| Compound | Symmetry | Method | Magnetic moment per atom [μ_B/atom] |
|---|---|---|---|
| Ru16GaSi15 | Fm-3m | r²SCAN | 0.00 |
| HfCl | R-3m | r²SCAN | 0.00 |
| PbTi2O6 | C2/m | B3LYP | 0.00 |
| double perovskite Ba2MnMoO6 | - | r²SCAN | 0.00 |
| stannite Cu2BeSnSe4 | I-42m | r2SCAN+rVV10 | 0.00 |
| PdGa | P2_13 | r²SCAN | 0.00 |
| K2SO3 | P-3m1 | HSE | 0.00 |
| CaZn15Si8O32 | P1 | r2SCANh | 0.00 |